First-principles data

1. Rb2HPO3 [Pnma]: r²SCAN mean Bader charge (Rb) 0.88 e, mean Bader charge (H) -0.65 e, mean Bader charge (P) 3.65 e, mean Bader charge (O) -1.59 e
2. MnW2Se2S4 [#7]: r2SCAN+rVV10 sizes of spin moments (with spin-orbit coupling, Mn) 2.75 μB